Computed values

Au2ClF3 in C2 (C2 order with 38% unlike pairs) was studied in mBEEF (remark: doubtful: it includes the strain energy of another functional's geometry), where its E_form equals -0.78 eV/atom.
hexagonal SrMn2Al9 in #191 was studied in BEEF-vdW, where its electronic density of states near the Fermi level (within about 0.4 eV) equals 0.458 states/eV per atom, its spin polarization ratio near the Fermi energy equals -28.53 % and its maximum atom-resolved spin moment equals 1.448 μ_B.
Within PBEsol, orthorhombic Ag7Sn in #69 is found to have a V/N of 17.4 Å³ per atom.
orthorhombic In3Sn5 in #47 was studied in PBEsol+D3(BJ) (remark: doubtful: it includes the strain energy of another functional's geometry), where its E_form equals -0.03 eV/atom.
Within PET-OMat-S (machine-learned potential), tetragonal Hf2ZrPbO8 in #111 (remark: without LO-TO splitting) is found to have a top zone-centre optical mode of 667 cm⁻¹.
Within PBEsol, chalcopyrite AgAlSe2 in #122 (-1.6% strain applied along the [110] axis) is found to have an optical transition energy (median) of 4.917 eV, an elastic strain energy of 1.085 meV per atom and a uniaxial stress (tension positive) of -0.887 GPa.
Within LDA, monoclinic AuMnS2 in #13 is found to have a net magnetization of 0.50 μB/atom.
orthorhombic Li2Ba2BiSb in #74 was studied in MACE-MPA-0 (machine-learned potential), where its V/N equals 32.0 Å³ per atom.
BaAl2ZrO6 in R32 (at 3 GPa) was studied in r2SCAN, where its relative volume change equals -1.612 %.
orthorhombic Mn2Co3Si in #65 (under biaxial strain of +1.5% in the (001) plane) was studied in PBEsol, where its a-axis lattice constant equals 4.006 Å, its b-axis length equals 12.09 Å, its c-axis length equals 5.476 Å, its density ρ equals 7.883 g cm⁻³, its mean nearest-neighbor separation equals 2.401 Å and its shortest Mn nearest-neighbour distance equals 2.420 Å.
tetragonal Ir2CuAl in #123 was studied in PBEsol+DMFT, where its largest long-lived d-shell local moment in the paramagnetic state equals 0.031 μ_B, its maximum instantaneous local moment of a d shell equals 0.465 μ_B and its quasiparticle mass enhancement factor m*/mb equals 1.008.
Within PBEsol, orthorhombic Nb15Co in #65 (-0.8% strain applied along the [010] axis) is found to have an electronic density of states near the Fermi level (within about 0.4 eV) of 1.170 states/eV per atom, an elastic strain energy of 0.375 meV per atom and a uniaxial stress (tension positive) of -0.764 GPa.
Within LAK, BaBiO3 in Pm-3m is found to have an electronic density of states near the Fermi level (within about 0.2 eV) of 0.155 states/eV per atom.
BaBi2Sc2O7 in R32 was studied in HSE06, where its V/N equals 20.5 Å³ per atom.
Within LDA, rhombohedral NaYSSe in #160 (+1.5% [0001]/[1-100] shear strain) is found to have an optical transition energy (median) of 5.378 eV.
C6H4F8N2O6 in P-1 was studied in rVV10 (remark: doubtful), where its conduction-band effective mass equals 7.67 m_e.